Computed values

Nb₃Se₄ (No. 176) was studied in DFT-r2SCAN, where its lattice constant a equals 10.12 Å, its cell parameter along the c axis equals 3.477 Å, its ρ equals 6.404 g/cm^3 and its mean nearest-neighbor separation equals 2.608 Å. In the lab, it shows a = 10.012, c = 3.471 Å (Nb3Te4 type).
HfN (No. 194) (-2.25% uniaxial strain parallel to [0001]) was studied in GW (G0W0 from PBE) (remark: doubtful), where its Fermi velocity averaged over the Fermi surface equals 7.430 10⁵ m/s.